Calculated properties

In3Ga3Sb2P4 (Cm, no. 8); DFT (PBEsol) (remark: without LO-TO splitting); highest-frequency Γ mode without LO–TO splitting 341 cm⁻¹
LaLu2F3At6 (Cm); rVV10; cell volume per atom 30.6 Å³/atom
Pt2Se3Te (P3m1, no. 156); HSE06+D3(BJ); cell volume per atom 19.9 Å³/atom
YCuTe2O8 (P-1); DFT (PBEsol) (remark: doubtful); unit-cell parameter b 5.613 Å; c-axis lattice parameter 6.112 Å
PtRhCuAl3 (Pmm2, no. 25); hybrid DFT (HSE06); N(E) within ~0.2 eV of E_F 0.336 states/eV per atom
CaInAlF6 (P312, no. 149); optPBE-vdW; ΔE_f -3.42 eV/atom
MgPd3Ag2 (P-3m1, no. 164); PET-OMat-S (machine-learned potential); ΔE_f -0.33 eV/atom
AuPd2Al4 (Cmmm, no. 65); optB88-vdW; computed E_gap 0.00 eV